DFT results

The (100) surface plane of orthorhombic Cu₂SnS₃ [Cmc2₁] (11.4 Å thick film) was studied in PBEsol+D3(BJ) (remark: doubtful: it includes the strain energy of another functional's geometry), where its surface energy γ equals 0.70 J/m^2. The (100) surface of TaNO [I41md] (7.8 Å film) was studied in DFT-r2SCAN, where its surface energy γ equals 1.05 J/m^2. Within DFT-PBEsol, the (11-20) surface of Y2PdSe [R-3m] (7.9 Å film) is found to have a surface energy γ of 1.07 J/m^2. The (010) surface of CaYRhGa [Amm2] (6.0 Å film) was studied in DFT-r2SCAN, where its surface energy γ equals 1.05 J/m^2. Within DFT-PBEsol, the (10-10) surface of CoAuSn4 [R-3m] (7.7 Å film) is found to have a surface energy γ of 0.80 J/m^2. The (010) surface plane of monoclinic ordered Cd₀.₄Zn₀.₆S [Cm] (5.8 Å thick film) was studied in DFT-r2SCAN, where its surface energy γ equals 0.52 J/m^2. The (110) surface plane of rock-salt LiI (8.4 Å thick film) was studied in DFT-r2SCAN, where its surface energy γ equals 0.19 J/m^2. The (100) surface plane of tetragonal LaPtAuSi₂ [P4/nmm] (6.5 Å thick film) was studied in DFT-r2SCAN, where its surface energy γ equals 1.37 J/m^2.